Experimentally, unstrained MgSiO3 (clinoenstatite, P21/c) has a refractive index of 1.66 (at 589 nm). When MgSiO3 in C2/m (+0.8% biaxial strain in the (001) plane) is calculated with HSE06+BSE, the binding energy of the lowest zero-momentum exciton is 0.810 eV, the E_X (lowest bright state) is 5.973 eV and the BSE refractive index at 589 nm is 1.748.

As measured, unstrained La2O3 (P-3m1) has a refractive index of 2.03 (at 589 nm). When hexagonal La2O3 in P-3m1 (uniaxially strained by -1% along [1-100]) is calculated with HSE06+BSE (remark: doubtful), the binding energy of the lowest zero-momentum exciton is 0.487 eV and the BSE refractive index at 589 nm is 2.207.

We ran HSE06+BSE on HfMg2O4 in C2/m and found that its binding energy of the lowest zero-momentum exciton is 0.589 eV, its E_X (lowest bright state) is 4.926 eV and its BSE refractive index at 589 nm is 1.896.

As measured, CaO3Zr (orthorhombic perovskite, Pnma) has a refractive index of 2.06 (at 589 nm, greatest principal value). We ran G0W0+BSE on CaO3Zr in Cmcm and found that its binding energy of the lowest zero-momentum exciton is 0.456 eV and its BSE refractive index at 589 nm is 2.121.

When M'-LuTaO4 in P2/c is calculated with HSE06+BSE (remark: doubtful), the binding energy of the lowest zero-momentum exciton is 1.082 eV, the E_X (lowest bright state) is 5.303 eV and the BSE refractive index at 589 nm is 2.189.

When scheelite LuNbO4 in I4_1/a is calculated with HSE06+BSE (remark: doubtful), the binding energy of the lowest zero-momentum exciton is 0.788 eV, the E_X (lowest bright state) is 4.956 eV and the BSE refractive index at 589 nm is 2.244.

We ran HSE06+BSE on KLaO2 in P6_3/mmc (remark: doubtful) and found that its binding energy of the lowest zero-momentum exciton is 0.806 eV, its E_X (lowest bright state) is 4.469 eV and its BSE refractive index at 589 nm is 1.947.

We ran HSE06+BSE on AgNbO4Rb2 in I-4 and found that its binding energy of the lowest zero-momentum exciton is 1.532 eV, its E_X (lowest bright state) is 2.920 eV and its BSE refractive index at 589 nm is 1.901.

When BaLa2O6Sn in R3 (using the SrLa2SnO6 cell parameters) is calculated with HSE06+BSE (remark: doubtful), the binding energy of the lowest zero-momentum exciton is 0.515 eV and the BSE refractive index at 589 nm is 2.085.

We ran G0W0+BSE on BaZrF6 in Cmme (+3% biaxial strain in the (001) plane) and found that its binding energy of the lowest zero-momentum exciton is 2.359 eV, its E_X (lowest bright state) is 8.977 eV and its BSE refractive index at 589 nm is 1.540.

We ran HSE06+BSE on ecandrewsite (O3TiZn) and found that its binding energy of the lowest zero-momentum exciton is 0.536 eV, its E_X (lowest bright state) is 4.267 eV and its BSE refractive index at 589 nm is 2.329.

When Ag2CsKO4 in C2 (-3% (001) biaxial strain) is calculated with HSE06+BSE, the binding energy of the lowest zero-momentum exciton is 1.978 eV and the E_X (lowest bright state) is 1.737 eV.

When Cl3IMgRb2 in Immm is calculated with HSE06+BSE, the binding energy of the lowest zero-momentum exciton is 0.746 eV, the E_X (lowest bright state) is 4.529 eV and the BSE refractive index at 589 nm is 1.821.

When BrCs2IO8 in I-4m2 (+1.5% (001) biaxial strain) is calculated with HSE06+BSE, the binding energy of the lowest zero-momentum exciton is 2.879 eV and the E_X (lowest bright state) is 3.171 eV.

When unstrained Li2O (Fm-3m) is measured, the refractive index is 1.644 (at 589.3 nm, 293 K). We ran HSE06+BSE on Li2O in Pnma (uniaxially strained by -0.5% along [010]) and found that its binding energy of the lowest zero-momentum exciton is 0.958 eV, its E_X (lowest bright state) is 6.601 eV and its BSE refractive index at 589 nm is 1.808.

When AlO4ScZn in R3m is calculated with HSE06+BSE, the binding energy of the lowest zero-momentum exciton is 0.618 eV, the E_X (lowest bright state) is 4.482 eV and the BSE refractive index at 589 nm is 1.943.

We ran G0W0+BSE on AlBa2O6Ta in Fm-3m (at 15 GPa) and found that its binding energy of the lowest zero-momentum exciton is 0.697 eV and its BSE refractive index at 589 nm is 2.195.

Measurements on Ar (fcc, Fm-3m) find an exciton binding energy of 2.36 eV (Wannier series Rydberg, fitted for n >= 2). Measurements on Ar (solid, Fm-3m) find a refractive index of 1.29 (20 K). When Ar in Pm-3n is calculated with HSE06+BSE, the binding energy of the lowest zero-momentum exciton is 2.496 eV, the E_X (lowest bright state) is 7.473 eV and the BSE refractive index at 589 nm is 1.362.

When H2KN in P2_1/m is calculated with G0W0+BSE, the binding energy of the lowest zero-momentum exciton is 1.056 eV, the E_X (lowest bright state) is 4.398 eV and the BSE refractive index at 589 nm is 1.649.

We ran HSE06+BSE on fergusonite NbO4Y in C2/c and found that its binding energy of the lowest zero-momentum exciton is 0.879 eV, its E_X (lowest bright state) is 4.845 eV and its BSE refractive index at 589 nm is 2.215.

We ran HSE06+BSE on HfLa2MgO6 in R-3 (using the MgLa2GeO6 cell parameters) (remark: doubtful) and found that its binding energy of the lowest zero-momentum exciton is 0.608 eV, its E_X (lowest bright state) is 5.924 eV and its BSE refractive index at 589 nm is 2.164.

When Sr2HgO2Cl2 in C2/m (-1% biaxial strain in the (001) plane) is calculated with HSE06+BSE, the binding energy of the lowest zero-momentum exciton is 1.439 eV, the E_X (lowest bright state) is 4.653 eV and the BSE refractive index at 589 nm is 1.980.

As measured, BrCs (Pm-3m) has a refractive index of 1.663 (at 10600 nm). When BrCs in R3m is calculated with G0W0+BSE, the binding energy of the lowest zero-momentum exciton is 0.839 eV, the E_X (lowest bright state) is 6.097 eV and the BSE refractive index at 589 nm is 1.663.

When AlO3Sc in P2_1/m (-3% (100) biaxial strain) is calculated with HSE06+BSE, the binding energy of the lowest zero-momentum exciton is 1.309 eV, the E_X (lowest bright state) is 5.671 eV and the BSE refractive index at 589 nm is 1.920.